Simulation summary

ordered Cd₀.₅Hg₀.₅S₀.₂₅Se₀.₇₅ in Amm2; B1WC (remark: doubtful: it includes the strain energy of another functional's geometry); energy of mixing from Cd4SSe3 and Hg4SSe3 in the Amm2 structure 6.136 meV/atom